First-principles data

compound & space group & system & theory & result \\
\hline
CsB(OH)4 & P4212 & no spin & r2SCAN meta-GGA & formation energy from the elements -1.6 eV atom⁻¹ \\
LaCuPO & #129 & - & r2SCAN, from the Fermi surface & average plasma frequency 3.41 eV \\
AgPbMgF5 & #6 & - & r2SCAN meta-GGA & density ρ 6.20 g cm⁻³; formation energy ΔE_cp relative to the most competing phases 58 meV/atom; cohesive energy of the solid 4.11 eV atom⁻¹ \\
NiGe2 & #64 & - & DFT (PBEsol) & calculated band gap 0.0 eV \\
Ba4Sb5Br2 & #139 & - & optB86b-vdW & total magnetic moment per atom 0.0 μB per atom \\
Ba3Ta6Si4O26 & #189 & - & r2SCAN meta-GGA & density ρ 6.15 g cm⁻³; formation energy ΔE_cp relative to the most competing phases -29 meV/atom; cohesive energy of the solid 6.98 eV atom⁻¹ \\
NaTe & #63 & - & r2SCAN+rVV10 & atomic volume 32 Å³/atom \\
CuPt-ordered In2SbAs & #160 & - & PET-OMAD, quasi-harmonic to first order (on a structure that the potential relaxed and DFT didn't) & α_L (directional avg., 300 K, ML potential) 4.6 10⁻⁶/K; MLIP-predicted mean CLTE, 300 K to 1000 K 4.9 10⁻⁶/K; average Grüneisen parameter at 300 K from a machine-learning potential 0.50; linear thermal expansion coefficient along the a axis at 300 K from a machine-learning potential 5.0 10⁻⁶/K; linear thermal expansivity parallel to b at T = 300 K (machine-learned force field) 5.0 10⁻⁶/K; α_c (300 K, MLIP) 3.9 10⁻⁶/K \\
Li3VO4 & Pmn21 & - & r2SCAN, for one domain at 0 K & abs(d_33) 10.8 pC/N \\
Sc6WO12 & R-3 & - & HSE06 hybrid DFT & calculated band gap 4.7 eV \\
defect chalcopyrite ZnGa2S4 & #82 & - & HSE06 hybrid DFT & calculated band gap 3.5 eV \\
Cs2Ag2TiS4 & #132 & - & r2SCAN+rVV10 & formation energy from the elements -1.2 eV atom⁻¹ \\